Computed values

According to GGA-PBEsol, the (110) facet of Ni2Co5Fe2Si [No. 123] (5.2 Å thick film) has a calculated energy band gap of 0.00 eV.
At the GGA-PBEsol level, Rh5SrP2 [No. 71] shows a ΔH_f of -0.74 eV atom⁻¹.
At the r²SCAN+SOC level, an ultrathin sheet of UNa2I6 [No. 148] (2-layer stack) shows a conduction band minimum below the vacuum level of 5.37 eV.
At the r²SCAN+D3(BJ)-ATM level, the (010) facet of AlHg2KS4 [No. 23] (11.2 Å thick film) shows a conduction band minimum below the vacuum level of 4.28 eV.
At the HSE level, an yttrium atom occupying a titanium lattice site (site 3 of 3) in Ti6Ba2O13 [No. 12] (1 in every 12 substituted) shows an average DOS within approximately ±0.4 eV of the Fermi level of 0.092 states/eV per atom.
According to HSE, the neutral oxygen vacancy (site 1 of 2) in yttrium orthoscandate [No. 146] (simulation box of 30 atoms) has a calculated largest spacing between adjacent energy levels near the Fermi level of 3.531 eV and a calculated energy separation between the highest filled and lowest empty states of 1.647 eV. When YScO3 (phase not stated) is measured, the band gap is 5.8 eV (film, co-sputtered on Ge).
At the HSE level, the (100) facet of ordered Cd0.8Hg0.2O [No. 12] (14.4 Å thick film) shows a calculated energy band gap of 0.58 eV.
According to BEEF-vdW, the (110) surface of IrNi4Zn5 [P4/mmm] (8.3 Å film) (remark: doubtful: it includes the strain energy of another functional's geometry) has a surface energy σ of 1.39 J m-2.
At the HSEsol level, a thin (001)-oriented layer of NiWSi (approximately 10 Å thick, indexed in the ordered unit cell, with Mo on the outermost W sites) shows an average DOS within approximately ±0.2 eV of the Fermi level of 0.419 states/eV per atom.
At the HSE level, a bismuth atom occupying an antimony lattice site (next to 3 Pt and 1 Sb) in Pt3IrSb8 [No. 148] (doped with 6.25% bismuth) shows an average DOS within approximately ±0.4 eV of the Fermi level of 0.321 states/eV per atom.
According to HSE, a neutral Zn vacancy (6-fold site) in MgZn3Sn2O8 [C2/m] (28-atom cell, from the pure elements) (remark: doubtful: it includes the strain energy of another functional's geometry) has an energy of formation of 7.29 eV.
At the HSE level, ZnCd4S3Se2 [No. 8] shows a volume of 25.6 Å³ per atom.
At the LAK level, the neutral arsenic vacancy in Ca5As4P4 [No. 12] (simulation box of 26 atoms) shows a calculated largest spacing between adjacent energy levels near the Fermi level of 1.142 eV and a calculated energy separation between the highest filled and lowest empty states of 0.000 eV.
At the HLE16 level, the (010) facet of SnKH [No. 11] (9.2 Å thick film) shows a VBM depth below vacuum of 3.45 eV.
According to GGA-PBEsol, the (110) surface of GaGe2Sb [I-42d] (10.4 Å film) has a surface energy σ of 0.76 J m-2.
According to LDA, the (11-20) facet of AlCuTi [No. 187] (4.2 Å thick film) has an average DOS within approximately ±0.2 eV of the Fermi level of 1.332 states/eV per atom.
At the r²SCAN level, Cu2ThBa2Se5 [No. 12] shows a cell length a of 14.18 Å, a lattice constant b of 4.281 Å and a lattice parameter c of 9.806 Å.
According to rev-vdW-DF2, Sn4S4TeSe3 [No. 6] has a ΔH_f of -0.37 eV atom⁻¹.
At the r²SCAN level, the (110) facet of ZnAgGd2 [No. 123] (7.6 Å thick film) shows a magnetization M of 3.98 μ_B/atom.
According to DD-r²SCANH, Sc5Ga3N8 [P2/m] has a calculated largest spacing between adjacent energy levels near the Fermi level of 2.262 eV and a calculated energy separation between the highest filled and lowest empty states of 2.262 eV.
According to PET-OMat-S (machine-learned potential), neutral antisite zinc on the lanthanum sublattice in Zn2Ni3La [No. 191] (36-atom simulation cell, with respect to the elemental phases) has an energy of formation of 0.84 eV.
According to LDA, the neutral silver self-interstitial in AgPd3Ca2As4 [No. 115] (simulation box of 40 atoms) has an average DOS within approximately ±0.4 eV of the Fermi level of 0.353 states/eV per atom.
At the rVV10 level, MnTiS4 [No. 10] (remark: doubtful: it relaxed to a cell whose proportions differ from the given one's by over 8%) shows an average DOS within approximately ±0.4 eV of the Fermi level of 0.300 states/eV per atom, a spin polarization near the Fermi level of -20.79 % and a largest single-site spin moment (m_max) of 2.720 μ_B.
According to rev-vdW-DF2+SOC, an iron atom occupying a manganese lattice site (next to 1 Ag, 5 Mn and 8 Pd) in AgPd5Mn4 [No. 123] (doped with 25% iron) (remark: not the ground state) has an average DOS within approximately ±0.4 eV of the Fermi level of 0.649 states/eV per atom, a net spin magnetisation per cell of 16.71 μ_B, a largest single-site spin moment (m_max) of 3.871 μ_B and a highest atom-resolved orbital moment m_L in absolute value of 0.078 μ_B.